Simulation summary

ωB97M-V//ωB97X-D3(BJ) run on gaseous CoCp⁺, quartet, cation of: (cyclopentadienyl)cobalt (remark: the doublet is spin-contaminated, so the true gap may differ much) finished: electronic energy of the doublet relative to the quartet = 0.51 eV
LC-ωPBE-D3(BJ)/SMD//B3LYP-D4 run on aqueous cleavage of the B-N bond of B(OH)2-NHBH2 (a cluster model of boron nitride) by HF with H3O⁺, explicit solvation by 3 extra waters, 1 molar etchant in preassociated form, associative channel, distinct from the lowest channel identified (remark: this method missed its lab check) finished: Gibbs energy of activation at 25 °C taken as the largest increase from the reactants or any preceding minimum = 67.8 kJ mol⁻¹
r²SCAN+rVV10//rev-vdW-DF2 run on the reaction CH3C* + O* → CH2C* + OH* on Mo(110) (remark: not checked against measurements) finished: reaction energy with each species adsorbed separately = 0.97 eV
r²SCAN+rVV10 run on P42/nmc-phase Hf0.5Zr0.5O2 whose cation sites are 6.25% Ca and whose O sites are 3.12% vacant, the vacancies compensating the dopant, Hf15Zr15Ca2O62 SQS supercell, one configuration, matched to the polar phase's (001) plane at -2% biaxial strain, own lowest-energy orientation (remark: this method missed its lab check; the tetragonal cell is distorted, and is tetragonal only on average) finished: average low-frequency dielectric constant at constant strain = 29.1, static relative permittivity perpendicular to the film (constant strain, fourfold axis normal to the film) = 24.6, smallest principal component of the clamped static dielectric tensor = 23.5, intermediate principal static dielectric constant at constant strain = 27.2, highest principal static relative permittivity at constant strain = 36.6
LC-ωPBE-D3(BJ)/SMD//B3LYP-D4 run on aqueous cleavage of the Si-H bond of Si(OH)-H on an edge of a ten-atom cage cut from silicon and capped with H, as on a (100) face (a cluster model of silicon) by water, pure water, 3 explicit water molecules added, via the associative pathway (remark: this method missed its lab check) finished: Gibbs free energy of the reactant complex relative to the separated reactants at 25 °C = 9.9 kJ mol⁻¹, G(adduct intermediate) − G(separated reactants) at 25 °C = 93.7 kJ mol⁻¹, free energy of the second transition state (Si–H bond breaking with 2 hydrogen transfers) with respect to the isolated reactants at 25 °C = 104.5 kJ mol⁻¹, free energy of the product complex with respect to the isolated reactants at 25 °C = -59.9 kJ mol⁻¹
optB88-vdW//rev-vdW-DF2 run on Ni(PF3)4* → Ni(PF3)3* + PF3* on the Al/Ni-terminated NiAl(110) surface with 12.2 preadsorbed Al atoms/nm², 1.64 nm² surface supercell (remark: the same calculation in rev-vdW-DF2 missed its lab check on clean surfaces' barriers) finished: activation energy from the adsorbed reactant = 0.94 eV, transition-state energy referenced to the vapour-phase reactant = 0.29 eV, ΔE_TS relative to the clean surface (gas-phase reference for both) = -0.28 eV
LAK run on Ca6Ag16N (Im-3m), r2SCAN structure finished: Fermi velocity averaged over the Fermi surface = 5.89 ×10⁵ m/s
PBEsol + transition-state theory with r²SCAN vibrations run on Mo3Si (Pm-3n, no. 223), Mo interstitial (remark: the same calculation in r2SCAN missed its lab check on diffusion in compounds; its lowest form is Mo on Si's site plus Si interstitial) finished: log₁₀ of the defect's own diffusivity (cm²/s, not multiplied by defect concentration) at 300 °C = -10.0
r2SCAN run on indium gallium oxide (amorphous, 3 In per 1 Ga), In atom (bonded to 5 O at 2.09 to 2.20 Å), pristine structure from quench run 3 (remark: such values missed their lab check, which had only other elements; a learned potential made the glass; the sign means little, as η is near 1) finished: ¹¹⁵In quadrupolar coupling constant C_Q = 101 MHz, asymmetry parameter η of the electric field gradient tensor = 0.95
r²SCAN+rVV10 run on H-terminated Si(100)-(2×1), one H per surface dimer atom, reaction Si-H* + HfI4 → Si-HfI3* + HI, 1.18 nm² surface unit cell finished: d_TS(H–I) of the bond formed in the reaction = 1.67 angstrom, d_TS(Hf–Si) of the bond formed in the reaction = 2.72 angstrom, d_TS(Si–H) of the bond cleaved in the reaction = 2.54 angstrom, lower bound on the imaginary frequency along the reaction coordinate at the transition state = 402 cm⁻¹
HSE06 on r²SCAN geometries run on amorphous InGaZnO4, In atom (bonded to 5 O; to 6 O without the defect; 3.60 Å from the defect) at an O vacancy (charge +2; the missing O was bonded to 2 In and 2 Zn; nearest metals Zn at 2.2 Å, In at 2.4 Å, In at 2.4 Å, Ga at 3.0 Å and Zn at 3.5 Å) (remark: such values missed their lab check, which had only other elements; a learned potential made the glass; includes a lasting rearrangement of the glass) finished: ¹¹⁵In quadrupolar coupling constant C_Q = 249 MHz
RPBE + Boltzmann transport with electron-phonon scattering run on TiRh3 (Pm-3m, no. 221) (remark: the same calculation in r2SCAN missed its lab check on Hall coefficients for a constant mean free path) finished: weak-field ordinary Hall coefficient at 295 K = 2.65 ×10⁻¹⁰ m³/C, Hall mobility limited by electron-phonon scattering at T = 295 K = 19 cm²/(V s)
B2GP-PLYP-D3(BJ)//ωB97X-D3(BJ) run on the gas-phase dissociative electron attachment e⁻ + AlH(iPr) → AlH⁻ + iPr (remark: not checked against measurements) finished: thermodynamic energy threshold E_thr at 0 K = 1.41 eV
r²SCAN+rVV10 run on hydroxylated (0001) surface of wurtzite ZnO with 5.6 bridging OH groups per nm², surface Zn atom (bonded to 3 O, and to F of the adsorbate; 1.5 Å below the adsorbate-free surface's top heavy atom) beside the adsorbed product of the step O-H* + WF6 → O-WF5* + HF, 0.92 nm⁻² coverage (remark: the slab has an unscreened polarization field; the product may have lower forms) finished: shortest Zn-O bond distance = 1.91 angstrom, distance from Zn to its farthest bonded O neighbor = 1.96 angstrom, distance from surface Zn to the bonded F atom of the adsorbate = 1.99 angstrom
ωB97M-V/SMD//B3LYP-D4 with no outer waters run on [Ta(H2PO4)2(OH)3(H2O)] species in an aqueous medium, octahedral, singlet, ligand bound by 2 phosphoryl O, protonated at phosphoryl O ×4; ligand, in any protonation state: phosphate finished: lowest Wiberg bond order from Ta to the ligand's phosphoryl O = 0.56, highest Wiberg bond order from Ta to the ligand's phosphoryl O = 0.60, smallest Wiberg bond order among the Ta–OH bonds = 0.95, Ta–OH Wiberg bond order (highest value) = 1.02, Wiberg bond index (WBI) of the Ta–water bond = 0.28
r²SCAN + Boltzmann transport with a constant relaxation time run on MnP-type MoAs (Pnma), r2SCAN structure, axes b < a < c (remark: this method missed its lab check on Hall coefficients for a constant mean free path) finished: ordinary Hall coefficient for B ∥ a and ω_cτ ≪ 1 at 295 K (R_H < 0 for electrons) = -2.17 ×10⁻¹⁰ m³/C, low-field Hall coefficient R_0 for H ∥ b at T = 295 K = -4.74 ×10⁻¹⁰ m³/C, ordinary Hall coefficient R_0 in the low-field limit (T = 295 K, H ∥ c, negative for electrons) = 3.01 ×10⁻¹⁰ m³/C, ordinary Hall effect (OHE) coefficient averaged over orientations at 295 K (weak field, negative for electrons) = -1.30 ×10⁻¹⁰ m³/C
r2SCAN run on indium zinc oxide (amorphous, 1 In per 3 Zn), Zn atom (bonded to 4 O; 2.63 Å from the defect) at interstitial H (charge -1; as H on metal; nearest metals Zn at 1.7 Å, Zn at 1.7 Å, Zn at 2.6 Å, In at 3.0 Å and Zn at 3.1 Å) (remark: not checked against measurements; a learned potential made the glass; usually not the lowest form at this charge; includes a lasting rearrangement of the glass; without the cell's charged background, about 0.2 eV higher per unit of positive charge; with the core hole its sign may differ) finished: ΔE_B(Zn 1s, initial state) with respect to the pristine-film Zn average = 0.27 eV, initial-state ΔBE(Zn 1s) vs. the same atom without the defect = -0.02 eV
PBEsol ΔSCF on r²SCAN geometries run on bixbyite In2O3 (Ia-3), vacancy of O, charge 0, atom: O with 4 In at 2.12 to 2.25 Å, 2.7 Å from the defect (remark: such values missed their lab check; this charge is never the stable one in HSE06; less sure, as charge may have moved towards the hole) finished: change in oxygen 1s binding energy from its perfect-crystal value = 0.20 eV
r²SCAN+rVV10//rev-vdW-DF2 run on adsorbed TiHCl3 on the Al-terminated γ-TiAl(110) surface (remark: the same calculation in rev-vdW-DF2 missed its lab check; the slab's lower magnetic state isn't used) finished: formation energy with Ti(s), HCl(g) and H2(g) as reference states = -6.40 eV
RPBE//rev-vdW-DF2 run on HfSi (Pnma, no. 62), (011)-oriented surface, outer planes as cut: Si2/Si2/Hf2/Hf2 at depths of 0.0/0.7/1.5/2.2 Å, axes: 6.9 × 3.8 × 5.2 Å (remark: not checked against measurements) finished: E_vac − E_F = 4.94 eV
ωB97M-V//r²SCAN+rVV10 run on β-Si3N4(0001) with 6.0 × 10¹⁴ cm⁻² OH and 6.0 × 10¹⁴ cm⁻² NH, reaction N-H* + RuCp2 → N-Ru(C5H5)* + CpH (RuCp2 = bis(cyclopentadienyl)ruthenium), 1.50 nm² surface unit cell (remark: r2SCAN+rVV10 missed its lab check on barriers; a higher saddle may lie on the way; a lower path may exist; a structure isn't fully relaxed; the slab has a lower form) finished: activation energy from the adsorbed state = 2.86 eV, energy of the transition state with respect to the separated reactants = 2.10 eV
scalar-relativistic r²SCAN run on an isolated pair of neutral Ca and Hg atoms, lowest electronic state found, head-on collision, by centre-of-mass energy (remark: not checked against measurements) finished: r_min at 1000 eV = 0.638 angstrom, r_min at 3000 eV = 0.4498 angstrom
LDA run on polar orthorhombic (Pca21) Hf0.5Zr0.5O2 with Mg on 3.12% of the cation sites and compensating vacancies on 1.56% of the O sites, (001) film at +3% biaxial strain, one quasi-random Zr16Hf15MgO63 cell (remark: not checked against measurements) finished: average low-frequency dielectric constant at constant strain = 26.0, out-of-plane static dielectric constant at fixed strain = 26.3, mean electronic dielectric constant = 5.24, low-frequency dielectric constant along [100], the long axis, at constant strain = 21.8, static dielectric constant along b at fixed strain = 30.0, static relative permittivity ε_r along the polar c-axis at constant strain = 26.3
scalar-relativistic MP2 run on free pair of neutral neon and xenon atoms, state: lowest found, energy reference: free atoms (remark: the same calculation in r2SCAN missed its lab check on noble gases' repulsion below 80 eV) finished: interaction energy at a separation of 3.25 Å = 0.019 eV
r2SCAN run on a-InGaZnO (In:Ga:Zn = 2:1:1), O atom (bonded to 1 In and 2 Ga; 3.35 Å from the defect) at an O vacancy (charge +2; the missing O was bonded to 1 In, 1 Ga and 2 Zn; nearest metals Zn at 1.9 Å, Ga at 2.0 Å, In at 2.0 Å, Zn at 2.7 Å and Zn at 3.7 Å) (remark: such values missed their lab check; a learned potential made the glass; includes a lasting rearrangement of the glass) finished: C_Q(¹⁷O) = 4.96 MHz, asymmetry parameter η of the electric field gradient tensor = 0.89
r²SCAN+rVV10//rev-vdW-DF2 run on CH3CH2I adsorbed on the Pt(111) surface (remark: the same calculation in rev-vdW-DF2 missed its lab check on binding energies) finished: free energy of adsorption with harmonic vibrational contributions at 200 °C and 10 Pa = -0.26 eV, free energy of adsorption with harmonic vibrational contributions at 300 °C and 10 Pa = -0.01 eV, free energy of adsorption with harmonic vibrational contributions at 400 °C and 10 Pa = 0.23 eV
PBEsol run on (012) twin grain boundary in monoclinic HfO2 (remark: from thin grains and few k-points, so it can be tenths of an eV off; a lower structure may exist; may depend on the cell's size; the boundary is a wide layer) finished: highest occupied state energy referenced to the bulk valence-band maximum = -0.12 eV, lowest unoccupied level relative to the bulk conduction band minimum = 0.00 eV
r²SCAN-D4//ωB97X-D3(BJ) run on the gas-phase dissociative ionization e⁻ + MoCp(CO) → Mo(CO) + Cp⁺ + 2 e⁻ (remark: not checked against measurements; a ground state's spin is unsure) finished: thermodynamic energy threshold E_thr at 0 K = 12.04 eV
optB88-vdW//r²SCAN+rVV10 run on clean (100)-oriented TiN surface, reaction [C6H6N]* + HfCl4 → Cl* + [C6H6N]HfCl3 at a full inhibitor layer of aniline (bound by aniline → C6H6N* + ½ H2; 4.5 per nm²), 1.78 nm² surface unit cell (remark: not checked against measurements; in the adsorbed product the ligand only bridges to the surface; other bonds change too) finished: final-state energy with products adsorbed, relative to reactants at infinite separation = 0.48 eV
harmonic transition-state theory on rev-vdW-DF2 run on bond scission in SiCl4* yielding SiCl3* + Cl* on hexagonal MoSi2(10-11) terminated by Si atoms (remark: this method missed its lab check on barriers) finished: log10 k_fwd (s⁻¹) at 200 °C = 4.0, log10 k_fwd (s⁻¹) at 300 °C = 5.4, log10 k_fwd (s⁻¹) at 400 °C = 6.4, log10 of the reverse rate constant in s⁻¹ at 300 °C, per site at unit coverages = -1.2, base-10 logarithm of the reactive sticking coefficient at 300 °C = -7.0
r2SCAN run on a-InGaZnO (In:Ga:Zn = 1:1:2), O atom (bonded to 1 In and 3 Zn; to 1 In, 1 Ga and 2 Zn without the defect; 2.63 Å from the defect) at an O vacancy holding one H (charge -1; as H on metal; the missing O was bonded to 1 In, 1 Ga and 2 Zn; nearest metals Zn at 2.0 Å, Ga at 2.0 Å, In at 2.1 Å, Zn at 2.3 Å and Zn at 3.4 Å) (remark: not checked against measurements; a learned potential made the glass; it may ionize in a larger cell; metals trap two of the electrons, and in HSE06 such forms are almost never as stable as charge +1; without the cell's charged background, about 0.2 eV higher per unit of positive charge; with the core hole its sign may differ) finished: ΔE_B(O 1s, initial state) with respect to the pristine-film O average = -0.04 eV, initial-state ΔBE(O 1s) vs. the same atom without the defect = 0.14 eV
PBEsol on r²SCAN geometries run on an extra Ru atom in amorphous Zr2Al2O7, charge 0, mean over cells (remark: not checked against measurements; a learned potential made the glass) finished: effective migration barrier over 10 Å, measured from the lowest site = 2.71 eV